BeCd3Te4 (I-42m, tetragonal)
functional: TASK
calculated band gap: 2.49 eV